Calculated properties

MoPt<sub>3</sub> (space group Pm-3m), (001) biaxial strain, ε = -1.5%
functional: SevenNet-0 (machine-learned potential)
cell volume per atom: 15.6 Å³ per atom

Rb2KAu3Bi2 (space group R-3m)
functional: PBEsol
Θ<sub>D</sub> (elastic): 102.9 K